DFT results

Q: What does BEEF-vdW give for the (10-10) surface of ZrTi5 (P-62m) (4.4 Å film)?
A: The density of states within about 0.2 eV of the Fermi level is 2.022 states/eV per atom.

Task: estimate the MS-B86bl result for a (001) film of Nb8Pd (about 14 Å thick ({110} on the underlying cubic axes)).
Answer: work function 4.45 eV